1. Ta₃Fe₄AlSb₂ (space group No. 156), (112̄0) surface plane, spin-restricted: r2SCAN meta-GGA work function φ 4.31 eV